DFT-r2SCAN predicts that PdCo5S8 (space group F-43m) has an on-site magnetic moment m_Pd of -0.22 μ_B. r²SCAN+U predicts that chromium oxide trifluoride (space group P4_1) has an on-site magnetic moment m_Cr of 0.89 μ_B and an on-site magnetic moment m_O of -0.26 μ_B. DFT-r2SCAN predicts that Pt6Pd5Co (space group Immm) has an on-site magnetic moment m_Co of 2.35 μ_B. DFT-r2SCAN gives GaFe6Y12 (space group Im-3) an on-site magnetic moment m_Y of -0.14 μ_B, an on-site magnetic moment m_Fe of 2.26 μ_B and an on-site magnetic moment m_Ga of 0.03 μ_B. r²SCAN+U gives LiYCoF6 (space group P42nm) an on-site magnetic moment m_Co of 2.65 μ_B. r²SCAN+U+rVV10 gives CsTlCuCl6 (space group C2) an on-site magnetic moment m_Cu of 0.60 μ_B. DFT-r2SCAN predicts that GaMn (space group I4_1/amd) has an on-site magnetic moment m_Mn of 3.31 μ_B and an on-site magnetic moment m_Ga of -0.15 μ_B. DFT-r2SCAN gives CuFeMg4La2 (space group Amm2) an on-site magnetic moment m_Fe of 2.64 μ_B. DFT-r2SCAN gives Ir3VTi4 (space group Pmmm) an on-site magnetic moment m_V of 0.60 μ_B. r²SCAN+rVV10 gives C20H24CuN18O8 (space group P-1) an on-site magnetic moment m_Cu of 0.70 μ_B. r²SCAN+U+rVV10 gives VRb3Br7 (space group Cm) an on-site magnetic moment m_V of 1.16 μ_B. DFT-r2SCAN predicts that EuK3Si2O7 (space group P6_3/mmc) has an on-site magnetic moment m_Eu of 5.92 μ_B. DFT-r2SCAN predicts that Gd3Al4AmO12 (space group Pm) has an on-site magnetic moment m_Am of -5.45 μ_B. DFT-r2SCAN predicts that Na8VP4 (space group Fd-3m) has an on-site magnetic moment m_V of 1.06 μ_B and an on-site magnetic moment m_P of -0.05 μ_B. DFT-r2SCAN predicts that PdMnSi (space group Pnma) has an on-site magnetic moment m_Mn of 3.54 μ_B and an on-site magnetic moment m_Si of -0.15 μ_B. DFT-r2SCAN gives Co3Fe2 (space group R-3m) an on-site magnetic moment m_Fe of 2.99 μ_B. r²SCAN+U+rVV10 gives MoTl2CsCl6 (space group P2_1/c) an on-site magnetic moment m_Mo of 2.15 μ_B. r²SCAN+U predicts that ZrFe2Ba3O9 (space group P-3m1) has an on-site magnetic moment m_Fe of 3.57 μ_B. DFT-r2SCAN predicts that Zr4CoGe (space group P4/mcc) has an on-site magnetic moment m_Zr of -0.05 μ_B and an on-site magnetic moment m_Co of 0.49 μ_B. r²SCAN+U predicts that IrCrBiO6 (space group P4_2nm) has an on-site magnetic moment m_Cr of 2.36 μ_B and an on-site magnetic moment m_Ir of -0.43 μ_B. DFT-r2SCAN gives Zn3Ni2Co (space group Cmmm) an on-site magnetic moment m_Co of 1.60 μ_B. r²SCAN+rVV10 predicts that UHg2Cs2Br6 (space group C2/m) has an on-site magnetic moment m_U of 1.97 μ_B. r²SCAN+U predicts that RhNiLa2O6 (space group C2/m) has an on-site magnetic moment m_Ni of 1.67 μ_B and an on-site magnetic moment m_Rh of 0.60 μ_B. DFT-r2SCAN gives GaPd6Fe2 (space group C2/m) an on-site magnetic moment m_Fe of 3.33 μ_B. DFT-r2SCAN gives Hg2KFr3F9 (space group P-3m1) an on-site magnetic moment m_Hg of 0.16 μ_B. DFT-r2SCAN gives NiMnNp2S5 (space group Cmc21) an on-site magnetic moment m_Ni of -1.01 μ_B and an on-site magnetic moment m_Mn of 4.23 μ_B. DFT-r2SCAN gives NiCo2Nb (space group R-3m) an on-site magnetic moment m_Co of 0.74 μ_B. DFT-r2SCAN gives Cr2MnNa2Se6 (space group C2/m) an on-site magnetic moment m_Mn of 3.38 μ_B and an on-site magnetic moment m_Cr of 2.92 μ_B. r²SCAN+U+rVV10 gives TiMn5O12 (space group C2/m) an on-site magnetic moment m_Ti of 0.03 μ_B. r²SCAN+U+rVV10 predicts that Cr2CaCs3Br9 (space group P-3m1) has an on-site magnetic moment m_Cr of 3.69 μ_B. r²SCAN+rVV10 gives MnBa4Sb4 (space group P4_2/nmc) an on-site magnetic moment m_Mn of 3.86 μ_B and an on-site magnetic moment m_Sb of -0.12 μ_B. r²SCAN+rVV10 predicts that U2AgTl2S6 (space group C2/m) has an on-site magnetic moment m_U of 1.56 μ_B.